Task: estimate the HSE result for complex of one oxygen vacancy and 2 fluorine atoms near the m-HfO2(001)/a-SiO2 interface (distance to interface 1 = 0.7 Å, in m-HfO2) (remark: one site in one model; includes a wider rearrangement of the stack; not checked against measurements).
Answer: passivation energy gain relative to 2 free F atoms (positive = bound), for charge +2 both with and without the added atoms 6.01 eV and binding energy (positive if bound) relative to 2 free F atoms (Fermi level at the VBM of monoclinic HfO2) 6.01 eV

Task: estimate the r²SCAN result for an In atom (bonded to 6 O; 3.60 Å from the defect) at interstitial H (charge -1; as a hydroxyl; nearest metals Ga at 2.5 Å, In at 2.7 Å, Ga at 2.7 Å, In at 2.9 Å and Ga at 3.1 Å) in amorphous In-Ga-Zn oxide (In:Ga:Zn = 3:1:1) (remark: not checked against measurements; a learned potential made the glass; it may ionize in a larger cell; metals trap two of the electrons, and in HSE06 such forms are almost never as stable as charge +1; includes a lasting rearrangement of the glass; without the cell's charged background, about 0.2 eV higher per unit of positive charge; with the core hole its sign may differ).
Answer: In 1s XPS binding energy shift (initial-state approximation) referenced to the mean of all In sites in the defect-free film -0.06 eV and initial-state In 1s core-level binding energy shift relative to the same atom in the defect-free structure -0.31 eV

Task: estimate the optB86b-vdW result for a ZrSSe/ZrSe2 van der Waals bilayer in AbC BcA stacking, upper ZrSSe layer with S facing ZrSe2, Se facing vacuum and Zr in between (stacking sequence read from the bottom up, capital letters denote anions, lattice-matched by strain) (remark: not checked against measurements; sensitive to the choice of valence shells).
Answer: ΔE relative to AbC AbC stacking 31.19 meV per unit cell and vdW gap d_vdW (atomic plane to atomic plane) 3.111 Å

Task: estimate the TASK result for O_i near the interfaces of the HfO2/SiO2/Si(001) stack (0.6 Å deep in the Si from interface 1, upper Si(001) surface facing SiO2, bonds to 2 Si at charge 0 vs. 2 Si at charge -2) (remark: one site in one model; one charge is only metastable; its rebonding leaves an atom further out short of a bond; not converged with the cell's size; its depth differs with its charge; the same calculation in HSE06 missed its lab check).
Answer: ε(-1/-2) − E_VBM, Si 1.10 eV

Task: estimate the HSE result for a Te vacancy in ZnTe [F-43m, no. 216] (spin magnetic moments of 1 and 0 μB in charge states +1 and 0, respectively) (remark: one charge is never the lowest (negative U); one vibration describes it poorly; such barriers missed their lab check, and real ones can be far lower).
Answer: classical electron capture barrier at charge +1 from the configuration coordinate diagram 0.23 eV

Q: What does LAK on r2SCAN geometries give for an O atom (bonded to 3 Ga; 2.85 Å from the defect) at an O vacancy (charge 0; the missing O was bonded to 3 Ga; nearest metals Ga at 1.5 Å, Ga at 1.7 Å, Ga at 2.9 Å, Ga at 3.0 Å and Zn at 3.5 Å) in amorphous gallium-zinc oxide (5:1 Ga:Zn) (remark: such values missed their lab check; a learned potential made the glass)?
A: The ¹⁷O QCC (C_Q) is 4.75 MHz.

Q: What does transition-state theory on rev-vdW-DF2//r2SCAN+rVV10 give for the reaction O-H* + AlH3(NMe3) → O-AlH2(NMe3)* + H2 (first ligand exchange) on (101) surface of α-cristobalite SiO2 with 4.9 Q³ silanols per nm² (1.63 nm² supercell) (remark: r2SCAN+rVV10 missed its lab check on barriers)?
A: The log10 surface reaction rate constant (s⁻¹, from the adsorbed state, 300 °C) is 8.2 and the log10 surface reaction rate constant (s⁻¹, from the adsorbed state, 400 °C) is 8.7.

Task: estimate the r²SCAN result for an O atom (bonded to 2 Ga and 2 Zn; 3.63 Å from the defect) at an O vacancy holding two H (charge 0; as two H on metals; the missing O was bonded to 2 In, 1 Ga and 1 Zn; nearest metals Zn at 2.1 Å, In at 2.2 Å, Ga at 2.3 Å, In at 2.4 Å and In at 3.3 Å) in amorphous In-Ga-Zn oxide (In:Ga:Zn = 1:2:1) (remark: not checked against measurements; a learned potential made the glass; with the core hole its sign may differ).
Answer: O 1s XPS binding energy shift (initial-state approximation) referenced to the mean of all O sites in the defect-free film 0.36 eV and initial-state O 1s core-level binding energy shift relative to the same atom in the defect-free structure -0.07 eV